Au2ZnGeS3Te (space group Cm)
functional: SevenNet-0 (machine-learned potential)
remark: doubtful: it relaxed to a cell whose proportions differ from the given one's by over 8%
K0: 20 GPa

Mn₃Nb₂Hf (space group P4/mmm, No. 123)
functional: DFT-PBEsol
density of electronic states g(E) within roughly 0.2 eV on either side of the Fermi level: 0.727 states/eV per atom
spin polarization near EF: -13.60 %
Hill shear modulus: 85.46 GPa
Young's modulus E in the Hill approximation: 226.2 GPa
stiffness matrix element C11: 405.8 GPa
stiffness matrix element C12: 119.8 GPa

HfZr2N (space group C2), +0.5% uniaxial strain along [100]
functional: DFT-r2SCAN
lattice parameter a: 5.637 Å
cell parameter along the b axis: 9.769 Å
c-axis length: 5.240 Å
crystal density: 8.631 g/cm3
average nearest-neighbour interatomic distance: 2.251 Å
shortest bond length from Hf to its first coordination sphere: 2.235 Å

ZrSrO₃ (space group Pnma, No. 62), -1% (001) biaxial strain
functional: r2SCAN+D3(BJ)-ATM+SOC
energy relative to the unstrained structure: 2.508 meV/atom
mean biaxial stress (tension positive): -2.941 GPa

Rb₃O₄F (space group I4/mmm, No. 139)
functional: HSEsol
computed band gap: 0.00 eV

BaCdGe (space group P63/mmc)
functional: DFT-PBEsol
E_f: -0.50 eV atom⁻¹

Sc₂S₃ (space group C2/m, No. 12)
functional: DFT-HSE06
crystal density: 2.900 g/cm3
average nearest-neighbour interatomic distance: 2.510 Å
lattice parameter a: 13.86 Å
cell parameter along the b axis: 3.718 Å
c-axis length: 8.587 Å
conventional unit-cell parameter β: 105.5 °
experimental value: Sc2S3 (Fddd): density = 2.897 g/cm³ (directly measured density)

α-MoTe₂, [11-20] axis strained uniaxially by +1%
functional: r2SCAN+rVV10
average strain perpendicular to the loading direction: -0.229 %